| Compound | System | Method | Remark | Result |
|---|---|---|---|---|
| a free-standing (112) film of 8 cation layers cut from tetragonal (P42/nmc) Hf0.5Zr0.5O2 | indexed on a 3.6 × 3.6 × 5.2 Å cell, Hf and Zr in alternate planes, with 3 × (O added as a peroxide) on each face per 37 Å² cell | r2SCAN on r2SCAN+rVV10 geometries | not checked against measurements; it may have no barrier to the lower form; rough, as the bare film leaves this phase; only metastable | chemisorption energy per O from O<sub>2</sub> as a peroxo species on the bare film (negative when favoured) 0.487 eV |
| unsupported 8-cation-layer ZrO<sub>2</sub> (100) slab cleaved from the tetragonal P42/nmc phase | planes indexed using lattice constants 3.6, 3.6, 5.2 Å, after adsorption of 1 H<sub>2</sub>O on each face of the 37 Å² cell | LDA on r2SCAN+rVV10 geometries | the same calculation in r2SCAN+rVV10 missed its lab check; it may have no barrier to the lower form; rough, as the bare film leaves this phase; only metastable | energy of adsorption on the initially bare film, per H<sub>2</sub>O (negative when energetically favoured) -1.630 eV |
| wurtzite ZnO (0001) slab model (space group P63mc, 2 cation layers, no substrate) | 2×2 lateral supercell (A = 36 Å²), F⁻ anions added on the positive polar face and H⁺ cations on the negative one, 2 per face | PBEsol on r2SCAN+rVV10 geometries | not checked against measurements; rough, as the bare film leaves this phase | reaction energy ΔE per +/− charge pair deposited on the surfaces of the adsorbate-free slab, with HF as reactant (negative if downhill) -0.888 eV |
| freestanding HfO<sub>2</sub> membrane with (001) faces and 8 cation layers, derived from the polar oIII polymorph (Pca2_1) | 2 adsorbed H<sub>2</sub>O per face in a 26 Å² cell, negative face given 1 H⁺ taken from the positive face, polar direction c | one-shot HSE06 on r2SCAN+rVV10 orbitals and geometries | not checked against measurements; rough, as the bare film leaves this phase | energy change per cell on H<sub>2</sub>O uptake, relative to the bare film (negative if favourable) -4.584 eV |